Calculated properties

Crystal  Symmetry  Theory  Remark  Energy of mixing from Na2Se and Na2O in the Fm-3m structure [meV/atom]
Na8SeO3  Pm-3m  DFT-PBEsol  doubtful: the cell and its end members may not have kept one structure  94.58
Na₈Se₃O  Pm3̄m, #221  DFT-r2SCAN  doubtful: the cell and its end members may not have kept one structure  76